BaTiO3 [C2/c] / r2SCAN meta-GGA / distance to the next valence band 0.01 eV
MgRh2Se4 [Fd-3m, no. 227] / r2SCAN meta-GGA / distance to the next valence band 0.00 eV